Calculated properties

crystal; system; method; remark; ¹⁷⁷Hf Fermi contact hyperfine interaction [MHz]; ¹⁷⁷Hf anisotropic hyperfine parameter b (A∥ = a + 2b) [MHz]
monoclinic HfO2; substitutional As impurity at the O site (AsO), charge 0, spin 1/2, on the O site with 3 Hf at a mean 2.08 Å, about C1 symmetry, nucleus: Hf with 6 O at 2.02 to 2.24 Å and 1 As at 2.79 Å, 2.79 Å from the atom with the most spin; HSE06; "this charge is never the stable one; the isotropic part lacks core polarization"; 25.4; 2.86